Within r2SCAN-D4/SMD//B3LYP-D4 with 12 explicit outer waters, the reduction half-reaction [GeF$_{2}$(OH)$_{2}$(H$_{2}$O)$_{2}$] + 2 e⁻ ⇌ [GeOF$_{2}$]²⁻ + 3 H$_{2}$O in aqueous solution (remark: the method's mean absolute error on like measurements is 0.30 V) is found to have a standard reduction potential vs SHE of -0.71 V.
Within ωB97M-V/SMD//B3LYP-D4 with 12 explicit outer waters, the half-reaction [TiF(OH)$_{3}$(H$_{2}$O)$_{2}$](aq) + H⁺(aq) + e⁻ ⇌ [TiF(OH)$_{2}$(H$_{2}$O)$_{3}$](aq) (remark: the method's mean absolute error on like measurements is 0.19 V) is found to have a standard reduction potential vs SHE of 0.05 V.
aqueous [WOF$_{3}$(H$_{2}$O)$_{2}$] + e⁻ = [WF$_{3}$(OH)$_{2}$(H$_{2}$O)]⁻ was studied in ωB97M-V/SMD//B3LYP-D4 with no outer waters and a literature proton hydration energy (remark: this method missed its lab check; the method's mean absolute error on like measurements is 0.49 V; a species may have a lower form), where its standard reduction potential vs SHE equals -0.86 V.
the 0/−1 couple [WO$_{2}$F$_{2}$(H$_{2}$O)$_{2}$]/[WOF$_{2}$(OH)$_{2}$]⁻ in water, with H$_{2}$O released was studied in PBE0-D3(BJ)/SMD//B3LYP-D4 with 12 explicit outer waters (remark: the method's mean absolute error on like measurements is 0.19 V), where its standard reduction potential vs SHE equals -0.66 V.
Within r2SCAN-D4/SMD//B3LYP-D4 with 12 explicit outer waters, the aqueous half-reaction [GeCl(OH)3] + 2 H⁺ + 2 e⁻ ⇌ [GeCl(OH)(H2O)] + H2O (remark: the method's mean absolute error on like measurements is 0.30 V) is found to have a standard reduction potential vs SHE of -0.25 V.
Within r2SCAN-D4/SMD//B3LYP-D4 with 12 explicit outer waters, the aqueous half-reaction [TiOCl3(OH)]²⁻ + H2O + H⁺ + e⁻ ⇌ [TiCl3(OH)2(H2O)]²⁻ (remark: the method's mean absolute error on like measurements is 0.30 V) is found to have a standard reduction potential vs SHE of -0.44 V.
the one-electron reduction of aqueous [WCl$_{5}$(H$_{2}$O)] to [WCl$_{5}$(H$_{2}$O)]⁻ was studied in r2SCAN-D4/SMD//B3LYP-D4 with no outer waters and a literature proton hydration energy (remark: the same calculation in ωB97M-V/SMD missed its lab check; the method's mean absolute error on like measurements is 0.26 V; a species may have a lower form), where its standard reduction potential vs SHE equals 0.60 V.
the reduction [TeO$_{2}$F$_{2}$(OH)$_{2}$]²⁻ + 2 H⁺ + 2 e⁻ = [TeO$_{2}$F$_{2}$]²⁻ + 2 H$_{2}$O in aqueous solution was studied in PBE0-D3(BJ)/SMD//B3LYP-D4 with no outer waters (remark: the same calculation in ωB97M-V/SMD missed its lab check; the method's mean absolute error on like measurements is 0.38 V), where its standard reduction potential vs SHE equals 1.08 V.
the aqueous half-reaction [As(HPO4)(OH)4]⁻ + 2 e⁻ ⇌ [AsO(PO4)(OH)]³⁻ + 2 H2O (ligand, in any protonation state: phosphate) was studied in ωB97M-V/SMD//B3LYP-D4 with 12 explicit outer waters (remark: the method's mean absolute error on like measurements is 0.19 V), where its standard reduction potential vs SHE equals 0.08 V.